LiMgPdSn (space group F-43m), (110) surface, 9.1 Å film | PET-MAD-S 1.6 (machine-learned potential) | γ<sub>surf</sub>: 0.93 J m-2
CsCl-type LaAg (110) (space group Pm-3m, #221), d<sub>slab</sub> = 10.6 Å | DFT-HSE06 (remark: doubtful: it includes the strain energy of another functional's geometry) | γ<sub>surf</sub>: 0.78 J m-2
AuIn (space group P63/mmc), (10-10) surface, 7.4 Å film | PET-OMat-S (machine-learned potential) | γ<sub>surf</sub>: 0.45 J m-2
NbPd (space group P4/mmm), (110) surface, 7.9 Å film | r2SCAN+rVV10 (remark: doubtful: it includes the strain energy of another functional's geometry) | γ<sub>surf</sub>: 2.59 J m-2